{"compound": "diffusion of Nb along the coincidence interface between Rh(111) and Ti-terminated TiN(111)", "system": "matched at 16:13 surface cells, rotated by 13.9°, TiN strained by -0.4% and -0.4%", "method": "DFT-r2SCAN", "remark": "this method missed its lab check; an idealized interface; metastable, as the host can rebuild around the defect", "energy of the pair of substitutional Nb and a vacancy on Rh sites above the most stable state of Nb there [eV]": 1.21}